Calculated properties

Task: estimate the GLLB-SC result for ordered W₀.₅Mo₀.₅SSe in Cm (remark: doubtful).
Answer: electron effective mass m* 0.61 mₑ